DFT results

compound	symmetry	case	theory	result
tetragonal Zr$_2$Ta$_2$C$_2$PN	P4/mmm, #123	2 + 2 superlattice	DFT-PBEsol	density 9.891 g/cm³; mean distance to the nearest neighbour 2.239 Å; lattice constant a 3.306 Å; lattice constant c 18.84 Å; mean distance from N to its 6 nearest neighbours 2.282 Å; mean distance from P to its 6 nearest neighbours 2.422 Å
hexagonal WMoSe$_4$	P-6m2, #187	-	PBE+D3(BJ)	volume 19.8 Å³/atom
orthorhombic CuGaSeS	I2$_1$2$_1$2$_1$, #24	1 + 1 superlattice	DFT-PBE	mean electron effective mass 0.06 m_e
monoclinic SnGeTeSe	Pm, #6	-	MS2	hole mass (harmonic mean over directions) 0.262 m_e